Simulation summary

BEEF-vdW predicts that the (110) surface of Heusler ZrNi2Ga [Fm-3m] (8.5 Å film) has an electron work function of 4.06 eV.
r²SCAN predicts that Nb2WCN2 [P-6m2] has a unit cell dimension a of 2.944 angstrom and a lattice parameter c of 8.654 angstrom.
PET-MAD-S 1.6+D3(BJ) (machine-learned potential) predicts that an arsenic-on-sulfur substitution (As_{S}) in Ag3SbS2Se2 [C2] (on 1 of 8 sublattice sites) has a substitution energy of 1.34 eV.
vdW-DF3-opt2 predicts that Y8C3NS4 [R-3m] has a density of states N(E) averaged over approximately EF ± 0.4 eV of 0.153 states/eV per atom.
vdW-DF2 predicts that a sheet of MoVTe4 [Cm] (1 layer) has a computed energy band gap of 0.00 eV.
r²SCAN gives the (010) surface of YNbO4 [P2/c] (16.2 Å film) an electron affinity (EA) of 3.77 eV.
HISS+SOC predicts that a slab model of the (001) surface of RhPt2Bi4 (film thickness ~12 Å, plane indexed on the ordered lattice, Sb replacing the outermost Bi atoms) has an electron work function of 4.76 eV.
PET-OMAD-S (machine-learned potential) predicts that Mg2PtPd [Cmmm] has a polycrystalline shear modulus in the Voigt-Reuss-Hill approximation of 52.29 GPa, an isotropic Young's modulus in the Voigt–Reuss–Hill (VRH) scheme of 136.1 GPa and a Poisson's ratio (Hill) of 0.301.